DFT results

SrSn2 (P-3m1) / r2SCAN meta-GGA / plasma frequency ωp 1.33 eV / √⟨v_F²⟩ 5.06 ×10⁵ m/s / ρλ 154 ×10⁻¹⁶ Ω m² / minimum plasma frequency 1.01 eV / ħω_p (max) 1.47 eV / ρ0λ along the best axis 131 ×10⁻¹⁶ Ω m²
LaIr3Cu2 (P6/mmm) / r2SCAN meta-GGA (remark: metallic, and in good metals electrons carry most of the heat) / electronic thermal conductivity from the Wiedemann–Franz law at room temperature 17 W/m·K / Pugh's ductility index (B/G) 2.44 / longitudinal acoustic velocity 4.62 km/s / shear sound velocity 2.38 km/s / average speed of sound 2.66 km/s / ΘD 310 K / lower limit of lattice thermal conductivity 0.80 W/m·K
Hf3NiIr2ZnAl2 (Amm2) / r2SCAN meta-GGA / elastic stiffness constant C11 176 GPa / elastic stiffness constant C12 159 GPa / elastic stiffness constant C13 157 GPa / elastic stiffness constant C22 261 GPa / elastic stiffness constant C23 114 GPa / elastic stiffness constant C33 264 GPa
Bi2MgCrO6 (P-1) / r2SCAN+U / average Bader charge of Bi 1.96 e / average Bader charge of Mg 1.76 e / average Bader charge of Cr 2.06 e / average Bader charge of O -1.29 e